1. clean W(110), reaction SiH2(NEt2)2 → SiH(NEt2)2* + H* (SiH2(NEt2)2 = bis(diethylamino)silane) at a full inhibitor layer of aniline (bound by aniline → C6H6N* + ½ H2; 2.0 per nm²), cell footprint 1.48 nm²: optB88-vdW//r²SCAN+rVV10 (remark: not checked against measurements; from a constrained structure, not a true saddle) E_TS − E(separated reactants) -1.84 eV, TS energy on the inhibited surface relative to that on the uninhibited surface, each at its best site 1.45 eV